Calculated properties

Calculations on the N_{i}–H_{i} complex in monoclinic HfO2 (P21/c, #14) (total magnetic moment 1 μB for q = -1 and 0 μB for q = -2, metastable configuration at q = -2) with HISS + one-dimensional multiphonon theory with HSE06 coupling (remark: one charge is never the lowest (negative U); the same atoms are lower as another defect; other routes probably dominate; depends on where the coupling is taken; such values missed their lab check badly, and real capture can be far faster) yield a direct non-radiative multiphonon capture cross-section for electrons at 300 K, defect initially in charge state -1 of 4.6e-21 cm².